Calculated properties

| Formula | Case | Theory | Remark | ΔE‡ (from the adsorbed state) [eV] | Transition-state energy relative to the separated reactants [eV] |
|---|---|---|---|---|---|
| H-capped silicon (100)-(2×1) surface, one H on each atom of the dimers | reaction Si-H* + Mo(MeCp)(CO)2(NO) → Si-Mo(CO)2(NO)* + MeCpH (Mo(MeCp)(CO)2(NO) = dicarbonyl(methylcyclopentadienyl)(nitrosyl)molybdenum), 1.18 nm² cell | ωB97M-V//r²SCAN+rVV10 | r2SCAN+rVV10 missed its lab check on barriers | 2.51 | 1.80 |